First-principles data

When Ca3MgTe4O16 (P2) is calculated with r2SCAN, the volume is 13.2 A^3/atom.
When hexagonal PrPt₆B₂ (No. 191) is calculated with r2SCAN, the volume is 16.6 A^3/atom.
When triclinic In₈CAs₇S₃₁F (No. 1) is calculated with r2SCAN+rVV10, the volume is 24.9 A^3/atom.
We ran r2SCAN on monoclinic K₂InCr₂VS₈ (No. 12) and found that its volume is 23.8 A^3/atom.